Simulation summary

low-cristobalite SiO2 (101) facet terminated by single silanols at 4.9/nm², surface O atom (bonded to H and Si, and to Ti of the adsorbate; level with the adsorbate-free surface's top heavy atom) beside intact adsorbed TiI4, coverage 0.61 per nm² / PBEsol ΔSCF on r2SCAN+rVV10 geometries (remark: its lab check passed, but had no case like this) / O 1s XPS binding energy referred to the vacuum level of the surface before adsorption and calibrated to a single measured peak 538.71 eV / XPS chemical shift of O 1s from the substrate component 0.77 eV